DFT results

Formula; Space group; System; Method; Result
GaBCH3F3; No. 164; gap: G0W0; the Bethe-Salpeter equation (on r²SCAN's bands); "binding energy of the lowest singlet exciton by the Bethe-Salpeter equation 1.899 eV; height of the first bright exciton above the lowest singlet 222 meV; separation of the lowest singlet from the first that isn't dark 222 meV; total oscillator strength of the first bright exciton 4.95 per nm³; best-polarised oscillator strength of the first bright exciton 7.4 per nm³; height of the lowest singlet exciton above the lowest triplet 2161.9 meV"
Dy2NaNbO6; No. 14; gap: G0W0; the Bethe-Salpeter equation (on r²SCAN's bands); "binding energy of the lowest singlet exciton by the Bethe-Salpeter equation 1.313 eV; height of the first bright exciton above the lowest singlet 220 meV; separation of the lowest singlet from the first that isn't dark 220 meV; total oscillator strength of the first bright exciton 0.21 per nm³; best-polarised oscillator strength of the first bright exciton 0.6 per nm³; height of the lowest singlet exciton above the lowest triplet 288.5 meV"
Cs2Pt; Pn-3m; -; the Bethe-Salpeter equation (on r²SCAN's bands); "binding energy of the lowest singlet exciton by the Bethe-Salpeter equation 0.114 eV; height of the lowest singlet exciton above the lowest triplet 9.1 meV; separation of the lowest singlet from the first that isn't dark 114 meV"
Li3CoTa2O8; C2/m; -; the Bethe-Salpeter equation (on r²SCAN's bands); "binding energy of the lowest singlet exciton by the Bethe-Salpeter equation 2.021 eV; height of the first bright exciton above the lowest singlet 1874 meV; separation of the lowest singlet from the first that isn't dark 1689 meV; total oscillator strength of the first bright exciton 0.12 per nm³; best-polarised oscillator strength of the first bright exciton 0.3 per nm³; height of the lowest singlet exciton above the lowest triplet 649.0 meV"
cadmium cyanamide; No. 194; -; the Bethe-Salpeter equation (on r²SCAN's bands); "binding energy of the lowest singlet exciton by the Bethe-Salpeter equation 0.449 eV; separation of the lowest singlet from the first that isn't dark 324 meV; height of the lowest singlet exciton above the lowest triplet 48.8 meV"
BPH4; P31; -; the Bethe-Salpeter equation (on r²SCAN's bands); "binding energy of the lowest singlet exciton by the Bethe-Salpeter equation 1.443 eV; height of the first bright exciton above the lowest singlet 0.000 meV; separation of the lowest singlet from the first that isn't dark 0.000 meV; total oscillator strength of the first bright exciton 2.89 per nm³; best-polarised oscillator strength of the first bright exciton 8.7 per nm³; height of the lowest singlet exciton above the lowest triplet 385.9 meV"
Cl2F3KMoO; No. 2; -; the Bethe-Salpeter equation (on r²SCAN's bands); "binding energy of the lowest singlet exciton by the Bethe-Salpeter equation 2.576 eV; height of the first bright exciton above the lowest singlet 643 meV; separation of the lowest singlet from the first that isn't dark 643 meV; total oscillator strength of the first bright exciton 0.43 per nm³; best-polarised oscillator strength of the first bright exciton 1.3 per nm³; height of the lowest singlet exciton above the lowest triplet 325.1 meV"
Ca2O8PdV2; No. 2; -; the Bethe-Salpeter equation (on r²SCAN's bands); "binding energy of the lowest singlet exciton by the Bethe-Salpeter equation 1.493 eV; height of the first bright exciton above the lowest singlet 986 meV; separation of the lowest singlet from the first that isn't dark 986 meV; total oscillator strength of the first bright exciton 0.30 per nm³; best-polarised oscillator strength of the first bright exciton 0.9 per nm³; height of the lowest singlet exciton above the lowest triplet 406.3 meV"